DFT results

Within EAM (force field), Pt5Pd4Fe4 (#87) is found to have a C44 of 96.24 GPa, a ν (Hill average) of 0.370, a longitudinal sound velocity vl (polycrystalline) of 4.625 km/s, an aggregate shear-wave velocity VS of 2.101 km/s and an elastic Debye temperature θD of 295.3 K.

Ni4ZrHf2Si4 (#71) was studied in DFT (PBEsol), where its elastic Debye temperature θD equals 511.3 K.